Calculations on perovskite cesium calcium hydride (Pm-3m) with DFT (r2SCAN) yield a Fröhlich coupling constant α for electrons of 1.55, an electron polaron stabilization energy of 162 meV, a conduction-band polaron mass of 0.64 m0, a Frohlich coupling strength for holes of 2.36, an E<sub>bind</sub> of the hole polaron of 250 meV and a m<sub>pol</sub> (holes) of 1.8 m0.

With DFT (r2SCAN), we obtain for LiDyO2 (P21/c) a Fröhlich coupling constant α for electrons of 1.93, an electron polaron stabilization energy of 141 meV, a conduction-band polaron mass of 0.68 m0 and a mean longitudinal optical phonon energy of 71 meV.

With DFT (r2SCAN), we obtain for orthorhombic Bi<sub>6</sub>Cr<sub>2</sub>O<sub>15</sub> (Ccc2) a Fröhlich coupling constant α for electrons of 5.87 and a mean longitudinal optical phonon energy of 39 meV.

Calculations on trigonal SrBr<sub>2</sub>·6H<sub>2</sub>O (P321) with r2SCAN+rVV10 and r2SCAN yield a Fröhlich coupling constant α for electrons of 3.34, an electron polaron stabilization energy of 129 meV, a conduction-band polaron mass of 0.86 m0, a Frohlich coupling strength for holes of 8.67 and a mean longitudinal optical phonon energy of 37 meV.